formula & case & method & frequency at 50% cumulative lattice thermal conductivity for 100 nm grains [cm-1] & frequency at 90% cumulative lattice thermal conductivity for 100 nm grains [cm-1] \\
\hline
melilite-type Be2Gd2GeO7 & 600 K & r²SCAN & 65 & 346 \\